First-principles data

According to r²SCAN, the (101) monoclinic Li2Cd5O5 surface (space group C2/m) has an electron work function of 3.6 eV.
At the r²SCAN level, the (011) surface of Sc2Co2Al (space group Immm) shows an electron work function of 3.4 eV.
According to r²SCAN, the (110) Heusler ScNi2In surface (no spin) has an electron work function of 4.0 eV.
At the r²SCAN level, the (112) surface of Zr2PtSi2 (space group C2/m) shows an electron work function of 4.5 eV.
At the r2SCAN+U level, trigonal LaMnSbO6 (space group P312) shows a mean atomic volume of 13 Å³/atom.
According to r2SCANh, orthorhombic sodium ditungstate (Na2W2O7) (space group Cmc21) has a calculated E_g (direct) of 3.73 eV, a density of 6.36 g/cm3 and an E_hull (compound itself excluded from the hull) of 11 meV per atom.
According to r²SCAN, rhombohedral HfZrN2 (space group R-3m) has a phonon-limited resistivity at room temperature along the most conductive direction (r2SCAN) of 17.71 micro-ohm cm, a resistivity anisotropy ρ_max/ρ_min (r2SCAN) of 1.22, a ρ_ph(77 K) from Ziman's formula with r2SCAN of 2.25 micro-ohm cm, a r2SCAN relative temperature coefficient of the electron-phonon resistivity, d(ln ρ)/dT, at room temperature of 0.409 % per K, a r2SCAN Drude scattering time τ at room temperature of 4.2 fs and an intraband plasma energy at the r2SCAN level of 7.88 eV.
At the linear response in r2SCAN level, orthorhombic Sr3Cu2Si3 (space group Cmcm) shows a λ_ep of 0.41.
At the HSE06 level, Ba3SiO5 (space group I4/mcm) shows a calculated energy gap of 5.0 eV.
According to r²SCAN, the (10-1) monoclinic K2MnCr2S6 surface (space group C2/m) has a surface energy γ of 0.4 J/m^2.
At the r2SCAN+rVV10 level, RbPO3 (space group P21/c) shows a density of 3.40 g/cm3, an E_hull (compound itself excluded from the hull) of -83 meV per atom and an E_coh per atom of 5.05 eV/atom.
At the r²SCAN level, hexagonal La2Al3Sn (space group P6/mmm) shows a mean atomic volume of 26 Å³/atom.
According to r²SCAN, MoZn3 (space group I4/mmm) has a magnetic moment per atom of 0.0 Bohr magnetons per atom.
At the Boltzmann equation in the hybrid HSE06, with Ru's mass set to 39.2 level, FeSi-type ruthenium monosilicide (temperature: 300, mass of: Ru, mass: 39.2) shows an off-diagonal share of the phonon thermal conductivity at room temperature in an HSE06 BTE calculation with the mass of one atomic species changed of 0.76 %, a 4ph share of the total scattering rate of heat-carrying phonons at room temperature (HSE06 phonon BTE, mass substitution on one element) of 3.0 %, a phonon mean free path at 50% cumulative lattice thermal conductivity at room temperature (BTE, HSE06, one element's mass changed) of 53.7 nm, a κ_lat(300 K) along the a axis from the BTE with HSE06 force constants and mass substitution on one element of 24.42 W/m-K, a lattice thermal conductivity along the b axis at room temperature from the Boltzmann transport equation in HSE06 with the atomic mass of one element changed of 24.42 W/m-K and a κ_ph parallel to c at room temperature from the Peierls–Boltzmann equation at the HSE06 level, with one element assigned a different mass of 24.42 W/m-K.
At the HSE06 level, ullmannite-type BiIrSe shows a calculated E_g (direct) of 1.61 eV.
According to r2SCAN+rVV10, sillenite bismuth silicon oxide has a density of 9.29 g/cm3, an E_hull (compound itself excluded from the hull) of -17 meV per atom and an E_coh per atom of 4.33 eV/atom. In the lab, it shows a density of 9.3 g/cm³ (sillenite).
According to r²SCAN, the (021) orthorhombic Li5Ga6 surface (space group Cmmm) has a surface energy γ of 0.6 J/m^2.
At the r2SCAN+rVV10 level, the (100) orthorhombic Zn5Se4S surface (space group Imm2) shows an ionisation energy of 6.0 eV.
At the r²SCAN level, the (114) tetragonal Sc5Ga2Bi surface (space group I4/mcm) shows a surface energy γ of 1.2 J/m^2.
According to r²SCAN, the (100) cubic Laves phase CaPt2 surface has an electron work function of 3.5 eV.
According to r²SCAN, the (001) surface of Gd2Cu2As3O (space group P4/nmm) has an electron work function of 5.0 eV.
At the HSE06 level, Ga3AlN4 (space group Pmn21) shows a magnetic moment per atom of 0.0 Bohr magnetons per atom.
At the r²SCAN level, cubic ScW2 (space group Fd-3m) shows an E_form of 0.1 eV/atom.
At the r²SCAN level, the (10-11) surface of TbMn6Sn4Ge2 (space group P6/mmm) shows a surface energy γ of 1.1 J/m^2.
According to r2SCAN, at 300 K with vibrations, NbPd2 (space group Immm) has a V(300 K) from r2SCAN with phonon contributions of 15.72 Å³/atom.
According to r2SCAN with independent particles and HSE06's gap, hexagonal yttrium scandate (YScO3) (space group P63cm) (gap: HSE06, wavelength: 589, thickness: 500) has a spread in the absorption edge across light polarizations of 0.16 eV, a linear absorption coefficient at a wavelength of 589 nm of 0.00 per μm, a maximum theoretical power conversion efficiency (PCE) of a solar absorber layer 500 nm thick of 0.0 %, a high-frequency dielectric constant ε_∞ in the independent-particle approximation of 3.70 and a V_d of 43.3.
According to the Bethe-Salpeter equation (on r2SCAN's bands), tetragonal Hf3SiO8 (space group I-42m) (gap: G0W0) has a Bethe-Salpeter binding energy E_b of the first singlet exciton of 0.961 eV, an energy separation from S_1 to the first bright excitonic state of 413 meV, an energy difference ΔE between the first non-dark singlet state and the lowest singlet state of 305 meV and an E(S_1) − E(T_1) of 41.0 meV.
At the r2SCAN, from the Fermi surface level, tetragonal Pt3Cd2 (space group I4/mmm) shows a ⟨ω_p⟩ of 6.40 eV.
At the Boltzmann equation in PET-MAD, on a structure that the potential relaxed and DFT didn't level, rhombohedral HgCdSeS (space group R3m) (temperature: 300) shows a MLIP-predicted mean relative line width of the phonon modes at room temperature from the Peierls-Boltzmann equation of 10.09 %.
At the r2SCAN+rVV10 level, CdI2-type silicon disulfide (space group P-3m1) shows a modulus of elasticity in shear of 33 GPa and a Young's modulus of 79 GPa.
At the r2SCAN+rVV10 level, rhombohedral Sn3Te4 (space group R-3m) shows a spin polarization P of the electric current (P < 0 for minority spin) of 0.00 %, an rms Fermi velocity of 4.77 10⁵ m/s, a smallest principal plasma frequency of 2.93 eV, a ρλ of 23.9 10⁻¹⁶ Ω m², a ρ × λ (best axis) of 22.9 10⁻¹⁶ Ω m² and a worst-axis ρλ product of 26.4 10⁻¹⁶ Ω m².
At the r²SCAN level, hexagonal W2GaC (space group P63/mmc) shows a mean atomic volume of 13 Å³/atom.